Formula	Case	Method	Remark	Initial-state Zn 1s core-level shift (CLS) from the mean Zn binding energy in the defect-free film [eV]	Initial-state contribution to the Zn 1s binding energy shift, referenced to the same atom with no defect present [eV]
low-density a-InGaZnO$_4$ model with ρ = 5.24 g·cm⁻³	Zn atom (bonded to 4 O; 3.81 Å from the defect) at an O vacancy (charge +2; the missing O was bonded to 1 In, 1 Ga and 1 Zn; nearest metals Zn at 2.2 Å, Ga at 3.0 Å, Zn at 3.4 Å, In at 3.4 Å and Zn at 3.4 Å)	r²SCAN	not checked against measurements; a learned potential made the glass; the structure isn't a minimum in HSE06; includes a lasting rearrangement of the glass; without the cell's charged background, about 0.2 eV higher per unit of positive charge; with the core hole its sign may differ	-0.22	-0.44